Calculated properties

We ran HSE06 on the W(i) defect in monoclinic hafnium oxide (P21/c, No. 14) (charge -3, spin 1/2, about C1 symmetry, nucleus: Hf with 7 O at 2.05 to 2.24 Å, 4.4 Å from the atom with the most spin) (remark: hardly checked against measurements for such a metal; this charge is never the stable one; the isotropic part lacks core polarization) and found that its ¹⁷⁷Hf Fermi contact hyperfine interaction is 12.0 MHz and its axial part (A∥ − A_iso)/2 of the ¹⁷⁷Hf hyperfine tensor is 0.70 MHz.